## TiO$_2$ in the rutile structure with Lu on 1 of the Ti sites and H on 1 of the interstitial sites in 8 formula units, lowest-energy configuration found, zero stress, space group P1
DD-PBE0 on r2SCAN+rVV10 geometries results
remark: not checked against measurements; 4f levels left out
calculated energy gap: 3.55 eV

## monoclinic P21/c HfO$_2$ doped with 6.25% Ti on the cation sites, polar-phase (001) in-plane lattice, ε$_∥$ = +2%, this phase in its lowest-energy epitaxial orientation, single quasirandom Hf$_{30}$Ti$_2$O$_{64}$ supercell
HSE06 on r2SCAN+rVV10 geometries results
remark: not checked against measurements
calculated energy gap (counting any defect levels): 4.62 eV

## Yb-substituted wurtzite AlN (4.17% cation-site substitution), relaxed lattice parameters and positions (zero stress), one Al$_{46}$Yb$_2$N$_{48}$ SQS, no configurational averaging
HSE06 on r2SCAN+rVV10 geometries results
remark: this method missed its lab check; 4f levels left out
calculated energy gap (counting any defect levels): 5.45 eV

## 180° domain wall on the (110) plane in tetragonal BaTiO$_3$, under -2% biaxial strain in the plane normal to the polar axis
r2SCAN+rVV10 results
remark: not checked against measurements
calculated energy gap (of a single domain, on the supercell's k-mesh): 2.33 eV
calculated energy gap (with the walls, on the supercell's k-mesh): 2.32 eV
valence band maximum referenced to the monodomain VBM: 0.00 eV
conduction band minimum relative to that of a single domain: -0.01 eV

## monoclinic (P21/c) HfO2 with Si on 3.12% of the cation sites, stress-free, one quasi-random Hf31SiO64 cell
HSE06 on r2SCAN+rVV10 geometries results
remark: not checked against measurements
calculated energy gap (counting any defect levels): 5.65 eV

## Zn+W co-substituted rocksalt AlN (cation-site fractions: 25% Zn, 8.33% W), relaxed lattice parameters and positions (zero stress), one Al$_{32}$Zn$_{12}$W$_4$N$_{48}$ SQS, no configurational averaging
HSE06 on r2SCAN+rVV10 geometries results
remark: this method missed its lab check
calculated energy gap (counting any defect levels): 1.92 eV

## polar orthorhombic (Pca21) ZrO2 with Y on 6.25% of the cation sites, Ge on 3.12% of the cation sites and compensating vacancies on 1.56% of the O sites, stress-free, one quasi-random Zr29Y2GeO63 cell, uniform polarization reversal through the tetragonal structure
HSE06 on r2SCAN+rVV10 geometries results
calculated energy gap (at the transition state): 5.17 eV

## oxygen-deficient m-HfO$_2$, S.G. P21/c, 1.56% of the oxygen sublattice vacant without charge compensation, epitaxially matched to polar-phase (001) at -2% in-plane biaxial strain, oriented to minimize its own energy, Hf$_{32}$O$_{63}$ cell
HSE06 on r2SCAN+rVV10 geometries results
remark: not checked against measurements
calculated energy gap (counting any defect levels): 2.67 eV

## perovskite SrHfO$_3$ with 1 Hf replaced by Sc and 1 O by F in a supercell of 8 formula units, lowest-energy configuration found, zero stress, space group P1
DD-PBE0 on r2SCAN+rVV10 geometries results
remark: not checked against measurements
calculated energy gap: 6.38 eV

## skutterudite IrP$_3$
r2SCAN+rVV10//rev-vdW-DF2 results
remark: on a k-mesh that can miss the band edges
calculated energy gap: 0.32 eV

## polar Pca2₁ phase of HfO$_2$ with 3.12 cat.% Mg and compensating vacancies on 1.56% of O sites, polar-phase (001) in-plane lattice, ε$_∥$ = +3%, this phase in its lowest-energy epitaxial orientation, single quasirandom Hf$_{31}$MgO$_{63}$ supercell
HSE06 on r2SCAN+rVV10 geometries results
remark: not checked against measurements
calculated energy gap (counting any defect levels): 5.44 eV

## La,Ta-codoped polar orthorhombic ZrO$_2$ (Pca2₁) with 12.5% La and 12.5% Ta on the cation sites, relaxed lattice parameters and positions (zero stress), one Zr$_{24}$La$_4$Ta$_4$O$_{64}$ SQS, no configurational averaging
HSE06 on r2SCAN+rVV10 geometries results
remark: not checked against measurements; the polar phase is strongly distorted
calculated energy gap (counting any defect levels): 5.23 eV

## Lu-substituted wurtzite GaN (33.3% cation-site substitution), unstressed, one Ga$_{32}$Lu$_{16}$N$_{48}$ SQS, uniform polarity inversion across the flat-layer hexagonal state
HSE06 on r2SCAN+rVV10 geometries results
calculated energy gap (at the transition state): 2.27 eV

## antipolar orthorhombic (Pbca) ZrO$_2$ with Ge on 6.25% of cation sites and uncompensated O vacancies on 1.56% of O sites, relaxed lattice parameters and positions (zero stress), one Zr$_{30}$Ge$_2$O$_{63}$ SQS, no configurational averaging
DFT (LDA) results
remark: not checked against measurements
calculated energy gap (counting any defect levels): 2.60 eV

## rock salt-type Al$_{0.75}$Sc$_{0.25}$N:In (12.5% of cations), relaxed lattice parameters and positions (zero stress), one Al$_{30}$Sc$_{12}$In$_6$N$_{48}$ SQS, no configurational averaging
DFT-r2SCAN results
remark: the same calculation in HSE06 missed its lab check
calculated energy gap (counting any defect levels): 2.19 eV

## perovskite-phase BaZrO$_3$, (001) film at +1% biaxial strain, space group Fmmm
DFT-PBEsol results
remark: not checked against measurements; its symmetry isn't settled
calculated energy gap: 3.17 eV

## perovskite-phase SrZrO$_3$, (001) film, -3% epitaxial strain, P21/m structure
HSE06 on r2SCAN+rVV10 geometries results
remark: not checked against measurements
calculated energy gap: 5.44 eV

## wurtzite AlN co-doped with Ca (25% of cation sites) and Ti (25% of cation sites), relaxed lattice parameters and positions (zero stress), one Al$_{24}$Ca$_{12}$Ti$_{12}$N$_{48}$ SQS, no configurational averaging
HSE06 on r2SCAN+rVV10 geometries results
remark: this method missed its lab check
calculated energy gap (counting any defect levels): 2.50 eV

## charge-compensated Al/Ge co-doped polar orthorhombic ZrO$_2$ (Pca2_1) with Al on 6.25% and Ge on 3.12% of cation sites and vacancies on 1.56% of O sites, relaxed lattice parameters and positions (zero stress), one Zr$_{29}$Al$_2$GeO$_{63}$ SQS, no configurational averaging
DFT-PBEsol results
remark: not checked against measurements; the polar phase is strongly distorted
calculated energy gap (counting any defect levels): 3.63 eV

## antipolar orthorhombic (Pbca) HfO2 with Lu on 6.25% of the cation sites and Nb on 6.25% of the cation sites, stress-free, one quasi-random Hf28Lu2Nb2O64 cell
HSE06 on r2SCAN+rVV10 geometries results
remark: not checked against measurements
calculated energy gap (counting any defect levels): 4.72 eV

## t-phase Hf$_{0.5}$Zr$_{0.5}$O$_2$ (P42/nmc) with 18.8% La (cation-site basis) and 4.69% compensating O vacancies (O-site basis), relaxed lattice parameters and positions (zero stress), one Hf$_{13}$Zr$_{13}$La$_6$O$_{61}$ SQS, no configurational averaging
r2SCAN+rVV10 results
remark: not checked against measurements; the tetragonal cell is distorted, and is tetragonal only on average; nearer to cubic than to tetragonal
calculated energy gap (counting any defect levels): 4.02 eV

## wurtzite AlN co-doped with Mg (12.5% of cation sites) and Sn (12.5% of cation sites), relaxed lattice parameters and positions (zero stress), one Al$_{36}$Mg$_6$Sn$_6$N$_{48}$ SQS, no configurational averaging
DFT-HSE06 results
remark: this method missed its lab check
calculated energy gap (counting any defect levels): 2.91 eV

## monoclinic P21/c Hf$_{0.5}$Zr$_{0.5}$O$_2$ doped with 6.25% Ge on the cation sites, polar-phase (001) in-plane lattice, ε$_∥$ = -1%, this phase in its lowest-energy epitaxial orientation, single quasirandom Hf$_{15}$Zr$_{15}$Ge$_2$O$_{64}$ supercell
HSE06 on r2SCAN+rVV10 geometries results
remark: not checked against measurements
calculated energy gap (counting any defect levels): 5.13 eV

## La-substituted wurtzite Ga$_{0.75}$Sc$_{0.25}$N (4.17% cation-site substitution), relaxed lattice parameters and positions (zero stress), one Ga$_{34}$Sc$_{12}$La$_2$N$_{48}$ SQS, no configurational averaging
DFT-PBEsol results
remark: the same calculation in HSE06 missed its lab check
calculated energy gap (counting any defect levels): 2.06 eV